harmonic transition-state theory on RPBE//rev-vdW-DF2 run on the reaction CH2OH* → CHOH* + H* on Al/Rh-terminated RhAl(110) finished: log10(k_1/s⁻¹), forward step, T = 200 °C = 6.0, log10(k_1/s⁻¹), forward step, T = 300 °C = 7.2, log10(k_1/s⁻¹), forward step, T = 400 °C = 8.0, log10 k_b (s⁻¹ per site, unit coverages) at 300 °C = 6.4
harmonic transition-state theory on rev-vdW-DF2 run on reaction Ru(EtCp)(dmpd)* + O* → Ru(CH3C(CH)CHC(CH2)CH3)(EtCp)* + OH* on Ru(0001) precovered with 5.0 O per nm², 1.59 nm² cell, dmpd: 2,4-dimethylpentadienyl (remark: this method missed its lab check on clean surfaces' barriers; may be too fast, as any rise to the separated fragments isn't counted) finished: log10 of the site-normalized forward rate constant in s⁻¹ at unit coverages, 200 °C = 1.5, log10 of the site-normalized forward rate constant in s⁻¹ at unit coverages, 300 °C = 3.5, log10 of the site-normalized forward rate constant in s⁻¹ at unit coverages, 400 °C = 4.9
harmonic transition-state theory on RPBE//rev-vdW-DF2 run on CH2CH2I(a) → CH2ICH(a) + H(a) on the Mo(110) facet (remark: a reactant or product has no intact minimum) finished: log10(k_1/s⁻¹), forward step, T = 200 °C = 8.5, log10(k_1/s⁻¹), forward step, T = 300 °C = 9.4, log10(k_1/s⁻¹), forward step, T = 400 °C = 9.9
harmonic transition-state theory on r2SCAN+rVV10//rev-vdW-DF2 run on CH3C(CH2)CH3* → CH3C(CH)CH3* + H* on the Mo/N-terminated β-Mo2N(001) surface (remark: the same calculation in rev-vdW-DF2 missed its lab check on barriers) finished: log10(k_1/s⁻¹), forward step, T = 200 °C = 7.5, log10(k_1/s⁻¹), forward step, T = 300 °C = 8.4, log10(k_1/s⁻¹), forward step, T = 400 °C = 9.0, log10 k_b (s⁻¹ per site, unit coverages) at 300 °C = 7.3, log10 of the fraction of gas-phase collisions with the surface that lead to reaction at 300 °C = 0.0
harmonic transition-state theory on RPBE//rev-vdW-DF2 run on SiI2CH3* → CH3* + SiI2* on Si-terminated tetragonal WSi2(112) (remark: only an estimate, as no saddle converged) finished: log10(k_1/s⁻¹), forward step, T = 200 °C = -0.7, log10(k_1/s⁻¹), forward step, T = 300 °C = 1.6, log10(k_1/s⁻¹), forward step, T = 400 °C = 3.2
harmonic transition-state theory on optB88-vdW//rev-vdW-DF2 run on surface dissociation step OSiO* + * → SiO* + O* on Co/Si-terminated CoSi(100) (remark: the same calculation in rev-vdW-DF2 missed its lab check on barriers) finished: log10(k_1/s⁻¹), forward step, T = 200 °C = 3.4, log10(k_1/s⁻¹), forward step, T = 300 °C = 5.1, log10(k_1/s⁻¹), forward step, T = 400 °C = 6.3, log10 k_b (s⁻¹ per site, unit coverages) at 300 °C = 9.7
harmonic transition-state theory on r2SCAN+rVV10//rev-vdW-DF2 run on reaction Rh(acac)(CO)2* → Rh(CH3C(O)CHC(CH2)O)(CO)2* + H* on Rh(211), acac: acetylacetonate (remark: the same calculation in rev-vdW-DF2 missed its lab check on barriers; the slab's lower magnetic state isn't used) finished: log10(k_1/s⁻¹), forward step, T = 200 °C = 8.7, log10(k_1/s⁻¹), forward step, T = 300 °C = 9.3, log10(k_1/s⁻¹), forward step, T = 400 °C = 9.8, log10 k_b (s⁻¹ per site, unit coverages) at 300 °C = 5.4, log10 of the fraction of gas-phase collisions with the surface that lead to reaction at 300 °C = 0.0
harmonic transition-state theory on rev-vdW-DF2 run on splitting of surface-bound HF into adsorbed fluorine and hydrogen atoms on Si/Ti-terminated Ti5Si3(0001) (remark: this method missed its lab check on barriers; the program warned about an electronic state) finished: log10(k_1/s⁻¹), forward step, T = 200 °C = 13.0, log10(k_1/s⁻¹), forward step, T = 300 °C = 13.1, log10(k_1/s⁻¹), forward step, T = 400 °C = 13.1, log10 k_b (s⁻¹ per site, unit coverages) at 300 °C = -15.9, log10 of the fraction of gas-phase collisions with the surface that lead to reaction at 300 °C = 0.0
harmonic transition-state theory on rev-vdW-DF2 run on H2O* + Cl* -> HCl* + OH* on Co (0001) (remark: this method missed its lab check on barriers) finished: log10 of the site-normalized forward rate constant in s⁻¹ at unit coverages, 200 °C = 1.3, log10 of the site-normalized forward rate constant in s⁻¹ at unit coverages, 300 °C = 3.4, log10 of the site-normalized forward rate constant in s⁻¹ at unit coverages, 400 °C = 4.9, log10 k_b (s⁻¹ per site, unit coverages) at 300 °C = 12.1
harmonic transition-state theory on r2SCAN+rVV10//rev-vdW-DF2 run on reaction Si2* → 2 Si* on Ru/Si-terminated CsCl-type RuSi(110) (remark: the same calculation in rev-vdW-DF2 missed its lab check on barriers) finished: log10(k_1/s⁻¹), forward step, T = 200 °C = 2.9, log10(k_1/s⁻¹), forward step, T = 300 °C = 4.7, log10(k_1/s⁻¹), forward step, T = 400 °C = 6.0, log10 k_b (s⁻¹ per site, unit coverages) at 300 °C = 8.0
harmonic transition-state theory on RPBE//rev-vdW-DF2 run on the reaction Ti(CH3)* + H* → Ti* + CH4* on Al-terminated γ-TiAl(110) (remark: may include the slab's own magnetism; the saddle is only one stage's, and another may be higher; DFT didn't follow the whole path) finished: log10 of the site-normalized forward rate constant in s⁻¹ at unit coverages, 200 °C = 6.2, log10 of the site-normalized forward rate constant in s⁻¹ at unit coverages, 300 °C = 7.5, log10 of the site-normalized forward rate constant in s⁻¹ at unit coverages, 400 °C = 8.5
harmonic transition-state theory on r2SCAN+rVV10//rev-vdW-DF2 run on the reaction CH3N(CH3)CH2CHN(CH3)CH3* + O* → CH3N(CH3)CH2CN(CH3)CH3* + OH* on Ni(111) (remark: the same calculation in rev-vdW-DF2 missed its lab check on barriers) finished: log10 of the site-normalized forward rate constant in s⁻¹ at unit coverages, 200 °C = 2.9, log10 of the site-normalized forward rate constant in s⁻¹ at unit coverages, 300 °C = 4.7, log10 of the site-normalized forward rate constant in s⁻¹ at unit coverages, 400 °C = 6.1, log10 k_b (s⁻¹ per site, unit coverages) at 300 °C = 1.6
harmonic transition-state theory on rev-vdW-DF2 run on the reaction NH3* → NH2* + H* on Ir(111) precovered with 7.8 NH per nm², 1.03 nm² cell (remark: this method missed its lab check on clean surfaces' barriers) finished: log10(k_1/s⁻¹), forward step, T = 200 °C = 1.5, log10(k_1/s⁻¹), forward step, T = 300 °C = 3.4, log10(k_1/s⁻¹), forward step, T = 400 °C = 4.7, log10 k_b (s⁻¹ per site, unit coverages) at 300 °C = 5.3, base-10 logarithm of the reaction probability per incident gas molecule at 300 °C, if not blocked by the layer = -7.6
harmonic transition-state theory on rev-vdW-DF2 run on surface dissociation step CH3CCHC(CH3)O* + * → CH3CCHCCH3* + O* on Al/Sc-terminated Al3Sc(111) (remark: this method missed its lab check on barriers) finished: log10(k_1/s⁻¹), forward step, T = 200 °C = 7.4, log10(k_1/s⁻¹), forward step, T = 300 °C = 8.4, log10(k_1/s⁻¹), forward step, T = 400 °C = 9.1, log10 k_b (s⁻¹ per site, unit coverages) at 300 °C = -6.9
harmonic transition-state theory on r2SCAN+rVV10//rev-vdW-DF2 run on surface dissociation step CHCHCCCH* + * → CHCHCCC* + H* on Ni/Si-terminated NiSi(111) (remark: the same calculation in rev-vdW-DF2 missed its lab check on barriers) finished: log10(k_1/s⁻¹), forward step, T = 200 °C = -6.2, log10(k_1/s⁻¹), forward step, T = 300 °C = -2.7, log10(k_1/s⁻¹), forward step, T = 400 °C = -0.2, log10 k_b (s⁻¹ per site, unit coverages) at 300 °C = 0.4
harmonic transition-state theory on r2SCAN+rVV10//rev-vdW-DF2 run on reaction Ti(N(CH3)2)* + H* → Ti* + HN(CH3)2* on Si-terminated TiSi(210) (axes b < c < a) (remark: the same calculation in rev-vdW-DF2 missed its lab check on barriers; the saddle is only one stage's, and another may be higher; DFT didn't follow the whole path) finished: log10 of the site-normalized forward rate constant in s⁻¹ at unit coverages, 200 °C = -5.8, log10 of the site-normalized forward rate constant in s⁻¹ at unit coverages, 300 °C = -2.6, log10 of the site-normalized forward rate constant in s⁻¹ at unit coverages, 400 °C = -0.3, log10 k_b (s⁻¹ per site, unit coverages) at 300 °C = 3.3
harmonic transition-state theory on r2SCAN+rVV10//rev-vdW-DF2 run on C2 dissociation (C2* → 2 C*) on the Al termination of Al3Ti(110) (remark: the same calculation in rev-vdW-DF2 missed its lab check on barriers; the saddle has no imaginary mode on a rigid slab) finished: log10(k_1/s⁻¹), forward step, T = 200 °C = -2.3, log10(k_1/s⁻¹), forward step, T = 300 °C = 0.3, log10(k_1/s⁻¹), forward step, T = 400 °C = 2.1, log10 k_b (s⁻¹ per site, unit coverages) at 300 °C = 6.3
harmonic transition-state theory on RPBE//rev-vdW-DF2 run on H loss from CNH2* to give CNH* and H* on the N-terminated (10-11) facet of epsilon-TaN finished: log10(k_1/s⁻¹), forward step, T = 200 °C = 1.6, log10(k_1/s⁻¹), forward step, T = 300 °C = 3.5, log10(k_1/s⁻¹), forward step, T = 400 °C = 4.9, log10 k_b (s⁻¹ per site, unit coverages) at 300 °C = -1.9
harmonic transition-state theory on r2SCAN+rVV10//rev-vdW-DF2 run on the reaction SiH3OCH3* → CH3O* + SiH3* on Si-terminated NbSi2(10-12) (remark: the same calculation in rev-vdW-DF2 missed its lab check on barriers; the barrier may be too low, as DFT didn't follow the whole path) finished: log10(k_1/s⁻¹), forward step, T = 200 °C = 10.8, log10(k_1/s⁻¹), forward step, T = 300 °C = 11.2, log10(k_1/s⁻¹), forward step, T = 400 °C = 11.6, log10 k_b (s⁻¹ per site, unit coverages) at 300 °C = 5.8, log10 of the fraction of gas-phase collisions with the surface that lead to reaction at 300 °C = 0.0
harmonic transition-state theory on rev-vdW-DF2 run on breakup of surface-bound CH2N into surface-bound CH2 and N fragments on (100)-oriented, N/Ti-terminated TiN (remark: this method missed its lab check on barriers; a much lower path may exist) finished: log10(k_1/s⁻¹), forward step, T = 200 °C = -16.3, log10(k_1/s⁻¹), forward step, T = 300 °C = -11.4, log10(k_1/s⁻¹), forward step, T = 400 °C = -7.9, log10 k_b (s⁻¹ per site, unit coverages) at 300 °C = 6.6
harmonic transition-state theory on RPBE//rev-vdW-DF2 run on CHCC* → CH* + C2* on TiSi2(021) (C49, Si-term., a < c < b) finished: log10(k_1/s⁻¹), forward step, T = 200 °C = -3.4, log10(k_1/s⁻¹), forward step, T = 300 °C = -0.6, log10(k_1/s⁻¹), forward step, T = 400 °C = 1.5, log10 k_b (s⁻¹ per site, unit coverages) at 300 °C = 0.0
harmonic transition-state theory on optB88-vdW//rev-vdW-DF2 run on reaction Co(tmeda)(C2H4)Cl* → Co(tmeda)Cl* + C2H4* on Al/Co-terminated CoAl(110), tmeda: tetramethylethylenediamine (remark: the same calculation in rev-vdW-DF2 missed its lab check on barriers; a pose with a barely broken bond is lower) finished: log10(k_1/s⁻¹), forward step, T = 200 °C = 7.8, log10(k_1/s⁻¹), forward step, T = 300 °C = 8.9, log10(k_1/s⁻¹), forward step, T = 400 °C = 9.7
harmonic transition-state theory on r2SCAN+rVV10//rev-vdW-DF2 run on AlCl2(a) → AlCl(a) + Cl(a) on the W(110) facet (remark: the same calculation in rev-vdW-DF2 missed its lab check on barriers; a pose with a barely broken bond is lower) finished: log10(k_1/s⁻¹), forward step, T = 200 °C = 12.7, log10(k_1/s⁻¹), forward step, T = 300 °C = 12.8, log10(k_1/s⁻¹), forward step, T = 400 °C = 12.9
harmonic transition-state theory on optB88-vdW//rev-vdW-DF2 run on reaction Ni(iPr-amd)2* + H* → Ni(iPr-amd)* + HiPr-amd* on Ni-terminated δ-Ni2Si(100) (axes b < a < c), HiPr-amd: N,N'-diisopropylacetamidine, iPr-amd: N,N'-diisopropylacetamidinate (remark: the same calculation in rev-vdW-DF2 missed its lab check on barriers; only an estimate, as no saddle converged) finished: log10 of the site-normalized forward rate constant in s⁻¹ at unit coverages, 200 °C = -0.6, log10 of the site-normalized forward rate constant in s⁻¹ at unit coverages, 300 °C = 1.9, log10 of the site-normalized forward rate constant in s⁻¹ at unit coverages, 400 °C = 3.7, log10 k_b (s⁻¹ per site, unit coverages) at 300 °C = -11.8
harmonic transition-state theory on RPBE//rev-vdW-DF2 run on CH3CH(CH3)NH(a) → CH3CH(CH3)N(a) + H(a) on the Si-terminated (111) face of NiSi2 finished: log10(k_1/s⁻¹), forward step, T = 200 °C = -6.1, log10(k_1/s⁻¹), forward step, T = 300 °C = -2.9, log10(k_1/s⁻¹), forward step, T = 400 °C = -0.6, log10 k_b (s⁻¹ per site, unit coverages) at 300 °C = 7.5
harmonic transition-state theory on r2SCAN+rVV10//rev-vdW-DF2 run on decomposition of surface-bound CH2NH to surface-bound CH2 and NH on aluminum-terminated RuAl(100) (remark: the same calculation in rev-vdW-DF2 missed its lab check on barriers) finished: log10(k_1/s⁻¹), forward step, T = 200 °C = -1.4, log10(k_1/s⁻¹), forward step, T = 300 °C = 1.3, log10(k_1/s⁻¹), forward step, T = 400 °C = 3.2, log10 k_b (s⁻¹ per site, unit coverages) at 300 °C = 2.1, log10 of the fraction of gas-phase collisions with the surface that lead to reaction at 300 °C = -1.9
harmonic transition-state theory on rev-vdW-DF2 run on reaction Ir(CH3CH(CH2)CH3)(CO)3* → Ir(CH3C(CH2)CH3)(CO)3* + H* on Al/Ir-terminated IrAl(110) (remark: this method missed its lab check on barriers; further bonds break past the saddle) finished: log10(k_1/s⁻¹), forward step, T = 200 °C = 7.9, log10(k_1/s⁻¹), forward step, T = 300 °C = 8.9, log10(k_1/s⁻¹), forward step, T = 400 °C = 9.5, log10 k_b (s⁻¹ per site, unit coverages) at 300 °C = 5.4
harmonic transition-state theory on optB88-vdW//rev-vdW-DF2 run on dissociation of SiH2CH3* into SiHCH3* and H* on Si-terminated hexagonal MoSi2(10-11) (remark: the same calculation in rev-vdW-DF2 missed its lab check on barriers) finished: log10(k_1/s⁻¹), forward step, T = 200 °C = 10.2, log10(k_1/s⁻¹), forward step, T = 300 °C = 10.6, log10(k_1/s⁻¹), forward step, T = 400 °C = 11.0, log10 k_b (s⁻¹ per site, unit coverages) at 300 °C = 7.2
harmonic transition-state theory on rev-vdW-DF2 run on SiCl2F* -> SiClF* + Cl* on PtSi(011) with Si termination, in the b < a < c setting (remark: this method missed its lab check on barriers) finished: log10(k_1/s⁻¹), forward step, T = 200 °C = 9.1, log10(k_1/s⁻¹), forward step, T = 300 °C = 9.7, log10(k_1/s⁻¹), forward step, T = 400 °C = 10.2, log10 k_b (s⁻¹ per site, unit coverages) at 300 °C = 6.7
harmonic transition-state theory on RPBE//rev-vdW-DF2 run on surface dissociation step CH2C* + * → CHC* + H* on Hf/N-terminated HfN(100) (remark: the program warned about an electronic state) finished: log10(k_1/s⁻¹), forward step, T = 200 °C = 11.1, log10(k_1/s⁻¹), forward step, T = 300 °C = 11.5, log10(k_1/s⁻¹), forward step, T = 400 °C = 11.8, log10 k_b (s⁻¹ per site, unit coverages) at 300 °C = 6.5
harmonic transition-state theory on r2SCAN+rVV10//rev-vdW-DF2 run on the reaction HCl* → Cl* + H* on Al-terminated Al3Ta(110) (remark: the same calculation in rev-vdW-DF2 missed its lab check on barriers) finished: log10(k_1/s⁻¹), forward step, T = 200 °C = 11.4, log10(k_1/s⁻¹), forward step, T = 300 °C = 11.5, log10(k_1/s⁻¹), forward step, T = 400 °C = 11.6, log10 of the fraction of gas-phase collisions with the surface that lead to reaction at 300 °C = -0.4
harmonic transition-state theory on optB88-vdW//rev-vdW-DF2 run on the reaction CCC* → C2* + C* on Si-terminated Mo3Si(110) (remark: the same calculation in rev-vdW-DF2 missed its lab check on barriers) finished: log10(k_1/s⁻¹), forward step, T = 200 °C = 0.3, log10(k_1/s⁻¹), forward step, T = 300 °C = 2.6, log10(k_1/s⁻¹), forward step, T = 400 °C = 4.2, log10 k_b (s⁻¹ per site, unit coverages) at 300 °C = 5.0